First-principles data

Crystal; Symmetry; Case; Theory; Remark; Surface energy σ [J m⁻²]
TiW3P4; P-6m2; (40-41) slab; r2SCAN; -; 2.34
LaRu2Al10; Cmcm; (021) surface; r2SCAN; -; 1.53
Ca2ZnGe2O7; P-42_1m; (101) slab; r2SCAN; -; 0.85
BaRhP; P2_13; (110) slab; r2SCAN; -; 0.90
L21 ScNi2Al; -; (331) slab, treated as non-magnetic; PBEsol; -; 1.87
Nb4NiSi; P4/mcc; (001) surface, no spin; r2SCAN; -; 2.68
Mg3MoN4; Pmn21; (010) surface; r²SCAN+rVV10; -; 1.37
Rb2PtAs2; Cmcm; (130) surface; r²SCAN+rVV10; may be polar; 0.46